First-principles data

Compound, Space group, Case, measured, Theory, Remark, Result
TmLa₂O₄I, P4/mmm, -, -, r²SCAN, -, largest spin moment on one atom 1.922 μB
NaLa₂FeO₆, R3̄, -, -, PBEsol+SOC, -, "largest spin moment on one atom 2.310 μB; largest orbital moment on one atom, in size 0.004 μB"
Mg₃Mn₂HgSe₆, P3m1, at the lattice parameters of Mg₃Mn₂HgS₆, -, r²SCAN, -, largest spin moment on one atom 4.377 μB
Mo₂InGaO₈, Imm2, -, -, HSE06, -, largest spin moment on one atom 0.692 μB
MnTiF₆, Fm3̄m, -, -, HSE06, -, largest spin moment on one atom 4.475 μB
CuCrSe₂, R3m, -, -, HSE06, -, largest spin moment on one atom 3.146 μB
Au2MnGeS4, I-4, on the lattice of Ag2MnGeS4, -, r2SCAN+rVV10, -, largest spin moment on one atom 4.291 μB
HgMn₃STe₃, Amm2, -, -, PBEsol+SOC, not the ground state, "largest spin moment on one atom 4.276 μB; largest orbital moment on one atom, in size 0.027 μB"
NaTbO₂, I4₁/amd, (001) in-plane biaxial strain of +0.5%, -, PBEsol+U, -, largest spin moment on one atom 5.888 μB
MnS₂, R3̄m, (0001) in-plane biaxial strain of +3.6%, "unstrained MnS2 (Pa-3): ordered moment = 5 μB (for Mn, 4.2 K)", r2SCAN+rVV10, -, "largest spin moment on one atom 3.251 μB; energy relative to the unstrained cell 23.00 meV/atom; mean in-plane stress, positive in tension 4.761 GPa"
HgMn₃S₂Te₂, Cm, -, -, TASK, -, largest spin moment on one atom 4.421 μB
TiVSn₂O₈, Immm, -, -, PBEsol+U, -, largest spin moment on one atom 1.017 μB
AcCuSeO6, P312, -, -, r²SCAN, doubtful: two programs disagree under PBEsol, largest spin moment on one atom 1.009 μB
LiRuBr₄, I4̄, -, -, r2SCAN0, "doubtful: a missing or small moment may come from starting with too little spin, or none", largest spin moment on one atom 0.805 μB
β-Co₂As₂O₇, C2/m, pressure: 5 GPa, -, r²SCAN, -, largest spin moment on one atom 2.652 μB
CaCe2ZrO6, R-3, -, -, HISS, -, largest spin moment on one atom 0.933 μB
Cs₂MnCl₄Br₂, I4/mmm, -, -, rSCAN, -, largest spin moment on one atom 3.129 μB
NaGdSe₂, R3̄m, -, -, PBEsol, -, largest spin moment on one atom 6.936 μB
CaMnBr₆, C2, -, -, LDA+U, -, largest spin moment on one atom 3.575 μB
La₂CoNiO₆, R3̄, [112̄0]–[11̄00] shear strain: +1.2%, -, HSE06, -, largest spin moment on one atom 1.576 μB
Fr₂MoCuI₆, Fm3̄m, -, -, PBEsol, not the ground state, largest spin moment on one atom 2.393 μB
AgMnAlTe₃, P1, -, -, r²SCAN, -, largest spin moment on one atom 4.460 μB; hole mass (harmonic mean over directions) 0.748 m_e
PbFe₂I₆, C2/m, -, -, TASK, -, largest spin moment on one atom 3.625 μB
MoVSe4, P-6m2, -, -, SCAN, -, largest spin moment on one atom 1.089 μB
CoPt₃O₆, Cmmm, -, -, MS1, not the ground state, largest spin moment on one atom 2.712 μB
Ag₂CoSnS₄, I4̄2m, (100) in-plane biaxial strain of +1.6%, -, HISS, -, "largest spin moment on one atom 2.650 μB; energy relative to the unstrained cell 1.911 meV/atom; mean in-plane stress, positive in tension 0.826 GPa"
CsNaMoCl6, P312, -2.4% biaxial strain in the (0001) plane, -, r2SCAN+rVV10, -, largest spin moment on one atom 1.519 μB
KLa₂FeO₆, R3̄, -, -, r²SCAN, -, largest spin moment on one atom 2.427 μB
MnHgS₂, Pmc2₁, -, -, r²SCAN, not the ground state, largest spin moment on one atom 4.393 μB
CsOsF₆, R3̄m, -, -, rSCAN, -, largest spin moment on one atom 2.192 μB
Tl₂MnSnSe₄, I4̄2m, at the lattice parameters of Tl₂MnSnTe₄, -, LDA, -, largest spin moment on one atom 4.428 μB
Li₂RuBr₆, R3̄, -, -, PBEsol+SOC, -, "largest spin moment on one atom 1.295 μB; largest orbital moment on one atom, in size 0.246 μB"